Simulation summary

[r2SCAN meta-GGA] monoclinic HfO2 (P21/c), Mg on Hf's site next to S on O's site, charge +2, on the O site with 3 Hf at 2.04 to 2.14 Å: net Bader charge of one oxygen atom located 2.0 Å from the centre of the defect = -1.26 e, net Bader charge of one oxygen atom located 2.1 Å from the centre of the defect = -1.31 e, net Bader charge of one oxygen atom located 2.3 Å from the centre of the defect = -1.37 e, net Bader charge of one oxygen atom located 2.4 Å from the centre of the defect = -1.36 e, O Bader charge averaged over 2 atoms located 2.7 Å from the center of the defect = -1.39 e, net Bader charge of one hafnium atom located 3.2 Å from the centre of the defect = 2.57 e